DFT results

Cs2Cu(CO3)2 [Fdd2] by HSE06 -> calculated E_gap 3.62 eV
monoclinic Lu₂Ta₂O₇Cl₂ [C2/m, #12] by r2SCAN -> calculated E_gap 3.59 eV
orthorhombic rubidium tellurate [Ama2, #40] by HSE06 -> calculated E_gap 4.69 eV
monoclinic AgBr₂Cl [Cm, #8] by HSE06 -> calculated E_gap 1.71 eV
CsAgBr2 [P4/nmm] by HSE06 -> calculated E_gap 3.14 eV
Ba3Sb2O8 [R-3m] by HSE06 -> calculated E_gap 4.67 eV
cubic TiMnRuSb [F-43m, #216] by HSE06 -> calculated E_gap 1.17 eV
monoclinic C₁₄H₁₄N₄O₃S [P2₁, #4] by r²SCAN+rVV10 -> calculated E_gap 2.85 eV
monoclinic AuH₃SBr₃ [Pc, #7] by HSE06 -> calculated E_gap 0.00 eV
ScF3 [R-3c] by HSE06 -> calculated E_gap 8.90 eV
tetragonal RuSbO₄ [I4₁md, #109] by HSE06 -> calculated E_gap 1.38 eV
CH4Co2O7P2 [C2/c] by HSE06 -> calculated E_gap 4.45 eV
monoclinic TlVF₄ [P2₁/m, #11] by r²SCAN+U -> calculated E_gap 1.72 eV
monoclinic CuRhTe₄ [P2/m, #10] by HSE06 -> calculated E_gap 0.00 eV
trigonal GdInI [P-3m1, #164] by HSE06 -> calculated E_gap 0.19 eV
orthorhombic Ra₂Cd(PO₄)(P₂O₇) [Imm2, #44] by r2SCAN -> calculated E_gap 0.50 eV
Ba2RhZn [R3m] by r²SCAN+rVV10 -> calculated E_gap 0.00 eV
monoclinic Rb₃ScPu₂Te₆ [C2/m, #12] by HSE06 -> calculated E_gap 1.84 eV
cubic NaCaAlH₆ [F-43m, #216] by HSE06 -> calculated E_gap 3.21 eV
tetragonal NaNdO₂ [I4₁/amd, #141] by GW (G₀W₀@r²SCAN) (remark: 4f levels left out) -> calculated E_gap 5.58 eV
orthorhombic Eu₂ScNbO₇ [Imma, #74] by HSE06 -> calculated E_gap 2.61 eV
rhombohedral V₄MoSe₉S [R3m, #160] by HSE06 -> calculated E_gap 0.00 eV
monoclinic Hf₂VPd₄As₄ [Pm, #6] by r2SCAN -> calculated E_gap 0.00 eV
hexagonal CmPtP [P-6m2, #187] by HSE06 -> calculated E_gap 0.00 eV